[DFT-PBE] NbOTe (Pmn21), at 5 GPa: density of states within about 0.2 eV of the Fermi level = 0.597 states/eV per atom
[WC] InAlN2 (R-3m): computed band gap = 1.86 eV [experimental value: Al0.5In0.5N (alloy, wurtzite, P63mc): optical gap = 2.56 eV (film, sputtered on sapphire, degenerate n-type 10^20-10^21 cm-3, Burstein-Moss shifted)]